DFT results

We ran r2SCAN on Pd5TlAs (P4/mmm, no. 123) and found that its resistivity ρ at 300 K is 15.0 μΩ·cm.

We ran r2SCAN on Rh2B (Pnma) and found that its resistivity ρ at 300 K is 63.0 μΩ·cm.